Computed values

Hf2Ta2CN3 (#99) | PBEsol | single-crystal elastic constant C33: 616.0 GPa | single-crystal elastic constant C44: 122.5 GPa | VRH Poisson's ratio: 0.261 | isotropic aggregate VP: 6.102 km/s | transverse elastic wave velocity in the polycrystal: 3.469 km/s | θD from elastic constants: 515.2 K
BaMgSe2 (#194) | SG4 | single-crystal elastic constant C33: 97.31 GPa | single-crystal elastic constant C44: 28.43 GPa | VRH Poisson's ratio: 0.289 | isotropic aggregate VP: 4.040 km/s | transverse elastic wave velocity in the polycrystal: 2.201 km/s | θD from elastic constants: 245.2 K